Computed values

rhombohedral SrPt3 in R-3m, no. 166, neutral Pt vacancy (site 2 of 3), supercell size: 36 atoms
functional: DFT (r2SCAN)
average outward breathing displacement of the defect's nearest neighbours: -0.017 Å
displacement d_max of the most displaced host atom: 0.129 Å

tetragonal Zr2TaGe2 in P4/mbm, no. 127, neutral Ge-on-Zr antisite defect, supercell size: 40 atoms
functional: DFT (r2SCAN)
average outward breathing displacement of the defect's nearest neighbours: 0.044 Å
displacement d_max of the most displaced host atom: 0.112 Å

CdSnZn2O4 in Pm, neutral Cd-on-Zn antisite (site 2 of 2), 32-atom cell
functional: r2SCAN+D3(BJ)
remark: doubtful: a label or description may not fit the structure that was computed
average outward breathing displacement of the defect's nearest neighbours: 0.181 Å
displacement d_max of the most displaced host atom: 0.209 Å

trigonal BeAcGeH in P3m1, no. 156, neutral H vacancy, supercell size: 36 atoms
functional: DFT (r2SCAN)
average outward breathing displacement of the defect's nearest neighbours: 0.133 Å
displacement d_max of the most displaced host atom: 0.133 Å

PtPd2Ag3 in P-3m1, neutral Ag vacancy, 36-atom cell
functional: DFT (r2SCAN)
average outward breathing displacement of the defect's nearest neighbours: -0.044 Å
displacement d_max of the most displaced host atom: 0.102 Å

cubic Hf2Pd in Fd-3m, no. 227, neutral Hf vacancy (6-fold site), supercell size: 24 atoms
functional: DFT (r2SCAN)
average outward breathing displacement of the defect's nearest neighbours: -0.059 Å
displacement d_max of the most displaced host atom: 0.078 Å

monoclinic Mg3CdZn2Se6 in Cm, no. 8, neutral Mg vacancy (site 1 of 3), supercell size: 36 atoms
functional: DFT (r2SCAN)
average outward breathing displacement of the defect's nearest neighbours: -0.059 Å
displacement d_max of the most displaced host atom: 0.091 Å

monoclinic Fe2Pt5Pd5 in C2/m, no. 12, neutral Fe-on-Pt antisite defect (next to 2 Fe, 7 Pd and 3 Pt), supercell size: 36 atoms
functional: DFT (r2SCAN)
average outward breathing displacement of the defect's nearest neighbours: -0.034 Å
displacement d_max of the most displaced host atom: 0.155 Å

tetragonal AuGaSe2 in P4_2/m, no. 84, neutral Au-on-Se antisite defect, supercell size: 32 atoms
functional: DFT (r2SCAN)
average outward breathing displacement of the defect's nearest neighbours: -0.453 Å
displacement d_max of the most displaced host atom: 0.908 Å

monoclinic Hf3Zr2C2N3 in Cm, no. 8, neutral Zr vacancy (next to 6 N), supercell size: 30 atoms
functional: DFT (r2SCAN)
average outward breathing displacement of the defect's nearest neighbours: 0.129 Å
displacement d_max of the most displaced host atom: 0.140 Å

cubic IrCo7 in Fm-3m, no. 225, neutral Co vacancy (next to 12 Co), supercell size: 32 atoms
functional: DFT (r2SCAN)
average outward breathing displacement of the defect's nearest neighbours: -0.004 Å
displacement d_max of the most displaced host atom: 0.004 Å

La5Ga2Sn in I4/mcm, neutral Sn-on-La antisite (6-fold site), 32-atom cell
functional: DFT (r2SCAN)
average outward breathing displacement of the defect's nearest neighbours: 0.075 Å
displacement d_max of the most displaced host atom: 0.741 Å

triclinic HfTa2Nb5N8 in P1, no. 1, neutral Nb-on-Ta antisite defect (site 1 of 2), supercell size: 32 atoms
functional: DFT (r2SCAN)
average outward breathing displacement of the defect's nearest neighbours: 0.017 Å
displacement d_max of the most displaced host atom: 0.019 Å

tetragonal Sr2MgAg3Al4 in P-4m2, no. 115, neutral Al vacancy (site 3 of 3), supercell size: 30 atoms
functional: DFT (PBEsol)
average outward breathing displacement of the defect's nearest neighbours: -0.112 Å
displacement d_max of the most displaced host atom: 0.588 Å

monoclinic InAl2Sb3 in Pm, no. 6, neutral In-on-Sb antisite defect (site 3 of 6), supercell size: 48 atoms
functional: DFT (r2SCAN)
average outward breathing displacement of the defect's nearest neighbours: 0.000 Å
displacement d_max of the most displaced host atom: 0.090 Å

tetragonal CeNi2P2 in I4/mmm, no. 139, neutral Ce vacancy, supercell size: 25 atoms
functional: DFT (r2SCAN)
average outward breathing displacement of the defect's nearest neighbours: -0.014 Å
displacement d_max of the most displaced host atom: 0.030 Å

LiScPdSn in F-43m, neutral Sc vacancy, 32-atom cell
functional: DFT (r2SCAN)
average outward breathing displacement of the defect's nearest neighbours: -0.483 Å
displacement d_max of the most displaced host atom: 1.026 Å

tetragonal ZrPt5As in P4/mmm, no. 123, neutral Pt-on-Zr antisite defect, supercell size: 28 atoms
functional: DFT (r2SCAN)
average outward breathing displacement of the defect's nearest neighbours: 0.001 Å
displacement d_max of the most displaced host atom: 0.015 Å

rhombohedral Ti2MoCo9 in R3m, no. 160, neutral Co vacancy (site 1 of 3), supercell size: 36 atoms
functional: DFT (r2SCAN)
average outward breathing displacement of the defect's nearest neighbours: -0.021 Å
displacement d_max of the most displaced host atom: 0.134 Å

tetragonal ScHfGa6 in P4/mmm, no. 123, neutral Ga vacancy (next to 8 Ga and 4 Hf), supercell size: 32 atoms
functional: DFT (r2SCAN)
average outward breathing displacement of the defect's nearest neighbours: -0.055 Å
displacement d_max of the most displaced host atom: 0.114 Å

SrRu2IrGa4 in R-3m, neutral Ru-on-Sr antisite, 32-atom cell
functional: DFT (r2SCAN)
average outward breathing displacement of the defect's nearest neighbours: -0.082 Å
displacement d_max of the most displaced host atom: 0.104 Å

tetragonal BaMg2Bi2 in I4/mmm, no. 139, neutral Bi vacancy, supercell size: 45 atoms
functional: DFT (r2SCAN)
average outward breathing displacement of the defect's nearest neighbours: -0.063 Å
displacement d_max of the most displaced host atom: 0.248 Å

monoclinic Ta3W2Mo in Pm, no. 6, neutral Ta vacancy (next to 4 Mo, 4 Ta and 6 W), supercell size: 36 atoms
functional: DFT (r2SCAN)
remark: doubtful: the result may have an error that comes from the set-up or the analysis
average outward breathing displacement of the defect's nearest neighbours: -0.040 Å

tetragonal YMnRuC2 in I-4m2, no. 119, neutral Ru vacancy, supercell size: 25 atoms
functional: DFT (PBEsol)
average outward breathing displacement of the defect's nearest neighbours: -0.172 Å
displacement d_max of the most displaced host atom: 0.209 Å

monoclinic TeSe2 in C2, no. 5, neutral Se vacancy, supercell size: 24 atoms
functional: r2SCAN+D3(BJ)
average outward breathing displacement of the defect's nearest neighbours: -0.091 Å
displacement d_max of the most displaced host atom: 0.936 Å

tetragonal HfRh2Cu in P4/mmm, no. 123, neutral Hf-on-Cu antisite defect, supercell size: 32 atoms
functional: DFT (r2SCAN)
average outward breathing displacement of the defect's nearest neighbours: 0.062 Å
displacement d_max of the most displaced host atom: 0.176 Å

monoclinic CsCr5S8 in C2/m, no. 12, neutral Cr vacancy (site 3 of 3), supercell size: 28 atoms
functional: DFT (r2SCAN)
remark: not the ground state
average outward breathing displacement of the defect's nearest neighbours: 0.101 Å
displacement d_max of the most displaced host atom: 0.253 Å

ScCr2Pd9 in P4/mmm, neutral Pd-on-Sc antisite, 48-atom cell
functional: DFT (r2SCAN)
remark: not the ground state
average outward breathing displacement of the defect's nearest neighbours: -0.009 Å
displacement d_max of the most displaced host atom: 0.033 Å

rhombohedral Co2PdNiTe6 in R3, no. 146, neutral Co vacancy (next to 1 Pd and 6 Te), supercell size: 30 atoms
functional: DFT (PBEsol)
average outward breathing displacement of the defect's nearest neighbours: -0.031 Å
displacement d_max of the most displaced host atom: 0.119 Å

CdAs2 in Pna21, neutral Cd vacancy, 24-atom cell
functional: DFT (r2SCAN)
average outward breathing displacement of the defect's nearest neighbours: -0.193 Å
displacement d_max of the most displaced host atom: 0.277 Å

La2BiO5 in C2, neutral La vacancy (site 3 of 4), 32-atom cell
functional: DFT (r2SCAN)
average outward breathing displacement of the defect's nearest neighbours: 0.420 Å
displacement d_max of the most displaced host atom: 1.596 Å

rhombohedral Y2CI2 in R-3m, no. 166, neutral Y vacancy, supercell size: 35 atoms
functional: r2SCAN+D3(BJ)
average outward breathing displacement of the defect's nearest neighbours: 0.271 Å
displacement d_max of the most displaced host atom: 0.271 Å